r2SCAN+rVV10//rev-vdW-DF2 gives CH3CHI adsorbed on Ru(0001) with an I precoverage of 4.9 nm⁻² (surface cell area 1.02 nm²) (remark: the same calculation in rev-vdW-DF2 missed its lab check on clean surfaces) a formation energy relative to CH4(g), HI(g) and H2(g) of 1.29 eV and an adsorption energy penalty vs. the clean surface (positive = weaker binding) of -0.64 eV.
r2SCAN ΔSCF gives an In atom (neighbours O at 2.09, 2.09, 2.18, 2.19, 2.27 and 2.55 Å; nearest metal In at 3.28 Å) in a-InZnO (In:Zn = 2:1) (undefected host, quenched structure no. 7) (remark: not checked against measurements; a learned potential made the glass) an In 3d core-level shift (CLS) from the mean In binding energy in the pristine film of -0.09 eV.
ωB97M-V/SMD//B3LYP-D4 predicts that Si-Br bond breaking on halogen-etched silicon with H2O as the attacking species (Si(SiH3)3-Br cluster, aq.) (1 additional explicit water molecule(s), neat water, associative pathway) (remark: this method missed its lab check) has a G_rel of the reactant complex (RC) at 25 °C, with the infinitely separated reactants set to zero of 21.7 kJ mol⁻¹, a Gibbs free energy of the first transition state (Si-O bond formation) relative to the separated reactants at 25 °C of 23.1 kJ mol⁻¹, a G_rel of the intermediate (adduct, 25 °C, separated reactants as reference) of 21.2 kJ mol⁻¹ and a ΔG(separated reactants → product complex) at 25 °C of 28.6 kJ mol⁻¹.
LDA on PBEsol geometries predicts that Ge randomly substituted for Al in CuAl2 [I4/mcm, no. 140] (9% of Al sites, equivalent to 6.2 per 100 total lattice sites) has an electronic density of states at the Fermi energy, N(E_F) of 0.31 states/(eV atom).
ωB97M-V//ωB97X-D3(BJ) gives the gas-phase ion-pair formation e⁻ + Zr(NMe2)3(SMe) → Zr(NMe2)3⁺ + SMe⁻ + e⁻ (remark: not checked against measurements) a reaction threshold energy from thermochemistry at 0 K of 7.22 eV.
HSE06 on r2SCAN geometries gives an O atom (bonded to 1 In, 1 Ga and 2 Zn; 2.88 Å from the defect) at an O vacancy holding one H (charge -1; as H on metal; the missing O was bonded to 1 In, 2 Ga and 1 Zn; nearest metals Zn at 1.9 Å, Ga at 1.9 Å, In at 2.5 Å, Ga at 2.9 Å and Ga at 3.1 Å) in amorphous InGaZnO4 (a-InGaZnO4) (remark: such values missed their lab check; a learned potential made the glass; it may ionize in a larger cell; metals trap two of the electrons, and in HSE06 such forms are almost never as stable as charge +1; includes a lasting rearrangement of the glass) a ¹⁷O quadrupolar coupling constant C_Q of 2.45 MHz.
r2SCAN gives an O vacancy with added N near the interface of amorphous Al2O3 on amorphous InGaZnO4 (6.6 Å into the amorphous InGaZnO4 from interface 2) (remark: one site in one model; a lower structure may be missing; includes a wider rearrangement of the stack; not checked against measurements) a binding energy with respect to atomic N (positive = exothermic binding) at E_F = E_C of amorphous InGaZnO4 of 4.18 eV.
rev-vdW-DF2 predicts that the reaction NH2* → NH* + H* on Ru/Si-terminated CsCl-type RuSi(110) precovered with 14.4 Si per nm² (surface cell area 0.97 nm²) has a r(N···H) of the scissile bond in the transition structure of 1.44 Å, a magnitude of the TS imaginary frequency with the slab atoms held fixed of 1193 cm⁻¹, a net Bader charge of the adsorbate at the transition state of -1.33 e and a ZPE correction to E_a,fwd of -0.13 eV.
r2SCAN gives the Bi-Si pair (Bi_Si–Si_i) in diamond cubic Si [Fd-3m, no. 227] (net magnetization 1 μB (q = 0), 0 μB (q = -1)) (remark: it has rearranged away from the named sites; such barriers missed their lab check, and real ones can be far lower) a classical electron-capture energy barrier from the crossing of the configuration-coordinate curves, initial charge 0 of 0.08 eV and a Marcus barrier for electron capture in charge state 0 of 0.06 eV.
r2SCAN gives the Ti-O pair (Ti_Zr–O_i) in monoclinic ZrO2 (ground-state structure at each charge state q) (remark: not checked against measurements) a lowest diagonal component of the elastic dipole tensor in its principal axes, for charge state -2 and a Fermi level at the valence band edge (positive if it swells the crystal) of -6.7 eV, an elastic dipole tensor, middle principal component, q = -2, E_F at VBM, positive if the defect expands the lattice of -3.4 eV and a highest elastic dipole principal value for the defect with charge -2, Fermi level at the top of the valence band (expansion positive) of 3.1 eV.
r2SCAN ΔSCF gives a Zn atom (neighbours O at 1.85, 1.89, 2.07 and 2.13 Å; nearest metal Zn at 2.75 Å) in amorphous indium gallium zinc oxide with an atomic ratio of In:Ga:Zn = 2:3:1 (undefected host, quenched structure no. 8) (remark: not checked against measurements; a learned potential made the glass) a Zn 2p core-level shift (CLS) from the mean Zn binding energy in the pristine film of 0.24 eV.
PBEsol on HSE06 geometries predicts that the S-vacancy pair (S_O–V_O) in beta-Ga2O3 (charge +1, spin 1/2, on the O site with 3 Ga at a mean 1.91 Å and the O site with 3 Ga at a mean 1.91 Å, about C1 symmetry, nucleus: Ga with 3 O at 1.85 to 1.89 Å, with the most spin) (remark: this charge is never the stable one) has an e²qQ/h for ⁶⁹Ga of 19.9 MHz and an integrated spin magnetization in the atom's Voronoi volume of 0.333 electrons.
r2SCAN on HSE06 geometries gives La on Hf's site next to interstitial H in HfZrO4 [Pc] (polar orthorhombic phase, Hf and Zr in alternate (001) planes, charge -1, spin 1/2, about C1 symmetry, nucleus: La with 8 O at 2.23 to 2.96 Å and 1 H at 2.46 Å, part of the defect, 3.43 Å from the atom with the most spin) (remark: hardly checked against measurements for such a metal; this charge is never the stable one; the isotropic part lacks core polarization) an isotropic part of the ¹³⁹La hyperfine tensor of -4.62 MHz and an anisotropic ¹³⁹La hyperfine coupling constant b (A∥ = a + 2b) of 5.16 MHz.
PBEsol gives a free-standing 1.84 nm thick (110) film of Co [Fm-3m] (15 atomic layers, 300 K, current along [1-10], by projection on atomic spheres) (remark: a lower magnetic state may have been missed) a fraction of the ballistic conductance carried by layer 7 from the top of 7.2 %, a fraction of the ballistic conductance carried by layer 8 from the top of 6.8 %, a fraction of the ballistic conductance carried by layer 9 from the top of 7.2 %, a fraction of the ballistic conductance carried by layer 10 from the top of 6.8 %, a fraction of the ballistic conductance carried by layer 11 from the top of 6.8 % and a fraction of the ballistic conductance carried by layer 12 from the top of 6.3 %.
r2SCAN predicts that a Zn atom (bonded to 4 O; 3.84 Å from the defect) at an O vacancy holding two H (charge +2; as one H on metal and a hydroxyl; the missing O was bonded to 2 In, 1 Ga and 1 Zn; nearest metals In at 2.2 Å, Zn at 2.2 Å, In at 2.3 Å, Ga at 2.3 Å and In at 3.4 Å) in amorphous In-Ga-Zn oxide (In:Ga:Zn = 5:1:3) (remark: not checked against measurements; a learned potential made the glass; without the cell's charged background, about 0.2 eV higher per unit of positive charge; with the core hole its sign may differ) has an initial-state Zn 1s core-level shift (CLS) from the mean Zn binding energy in the defect-free film of -0.04 eV and an initial-state chemical shift of the Zn 1s XPS binding energy from the same atom's defect-free value of 0.19 eV.
HSE06 predicts that a Co substitutional (Co_Ge) in diamond-cubic Ge [Fd-3m, no. 227] (at the measured lattice, charge 0, spin 1/2, about C3v symmetry, nucleus: Ge with 4 Ge at 2.44 to 2.46 Å, 3.99 Å from the atom with the most spin, mean of 3 alike) (remark: may be spin-contaminated; the isotropic part lacks core polarization) has a principal HFCC A(⁷³Ge), smallest in magnitude of -8.16 MHz, an intermediate-magnitude principal value of the ⁷³Ge hyperfine tensor of -8.97 MHz and a ⁷³Ge principal hyperfine coupling constant (largest in magnitude) of -9.12 MHz.